compound & case & theory & remark & result \\
\hline
amorphous GeSe network & reaction Ge-Ge + H2O → Ge-OH + H-Ge of one molecule with one Ge-Ge bond, IS with molecule adjacent, typical 2.47 Å Ge–Ge bond with attacked Ge (2 Se, 2 Ge) and leaving Ge (2 Se, 2 Ge, angles to the bond 91°, 102°, 151°) & r²SCAN+rVV10 & a learned potential made the glass & attacked-Ge Bader charge 0.53 e; Bader charge q(Ge) of the leaving atom 0.52 e; net atomic charge of the molecule's O from Bader analysis -1.27 e; partial charge (Bader) on the transferred H 0.61 e \\
amorphous GeS2 & reaction Ge-S + NH3 → Ge-NH2 + H-S of one molecule with one Ge-S bond, at one 2.42 Å bond picked for a low product, with the attacked Ge bonded to 2 S, and the leaving S to 2 Ge at an angle of 89° to the bond, before the molecule comes & r²SCAN+rVV10 & a learned potential made the glass & attacked-Ge Bader charge 0.89 e; Bader charge q(S) of the leaving atom -0.76 e \\